Formula  Space group  Functional  Color coordinate L*  a*  b*  CIELAB chroma C*
orthorhombic Mg4La3Sr  Pmmm  DFT-r2SCAN  80  -2  5  5
Y3Zr4  P63/m  DFT-r2SCAN  80  2  -1  2
tetragonal GaRhAg2  P4/mmm  DFT-r2SCAN  75  4  1  5
tetragonal PtNi2Sc5  I4/mcm  DFT-r2SCAN  75  1  3  3
Mg2HfSn  P4/mmm  DFT-r2SCAN  76  1  1  1
tetragonal Ru3VSi2  P4/mmm  DFT-r2SCAN  76  0.00  -3  3
hexagonal Cu9Mn3La2As7  P-6  DFT-r2SCAN  77  -1  2  2
cubic AgFe4Nb  F-43m  DFT-r2SCAN  81  -3  8  8
orthorhombic InPd2Y2  Immm  DFT-r2SCAN  76  2  13  14
tetragonal Al2Pt2Y  I4/mmm  DFT-r2SCAN  85  -2  20  20
cubic GaCuIrNi  F-43m  DFT-r2SCAN  78  4  0.00  4
monoclinic Ga3La  C2/m  DFT-r2SCAN  80  0.00  -1  1
tetragonal Ga2CuPtCa  I-4m2  DFT-r2SCAN  86  -2  14  14
NdRhGe2  Cmcm  DFT-r2SCAN  74  2  9  9
tetragonal AlIn4Ag3Sr2  P-4m2  DFT-r2SCAN  80  3  7  8
tetragonal SnIn2Se  I-42d  r2SCAN+rVV10  69  3  2  4
orthorhombic IrRhCo  Imm2  DFT-r2SCAN  88  0.00  0.00  0.00
tetragonal Cu3IrY2Ge4  P-4m2  DFT-r2SCAN  77  2  -1  3
YRh3Zn2  P6/mmm  DFT-r2SCAN  83  2  7  8
tetragonal Al3Nb5  I4/mcm  DFT-r2SCAN  79  -1  -1  2
hexagonal InHf4GeC2  P-6m2  DFT-r2SCAN  76  1  4  5
Sc5SiS5  C2/m  DFT-r2SCAN  61  1  0.00  1
Sc4NiCu2Ag  R-3m  DFT-r2SCAN  67  7  3  8
Ni6Cu5As  Immm  DFT-r2SCAN  82  0.00  6  6